Ti5Ru4Al (#123); PET-MAD-S 1.6 (machine-learned potential) (remark: without LO-TO splitting); highest Γ-point phonon frequency: 338 cm^-1
Mg3Y3Au2Cu (#189); PBEsol (remark: without LO-TO splitting); highest Γ-point phonon frequency: 261 cm^-1
Cs2SrSn2Se4 (C2/m); PBEsol (remark: without LO-TO splitting); highest Γ-point phonon frequency: 200 cm^-1
Ag2HfCl6 (#162); SevenNet-l3i5+D3(BJ) (machine-learned potential) (remark: without LO-TO splitting); highest Γ-point phonon frequency: 310 cm^-1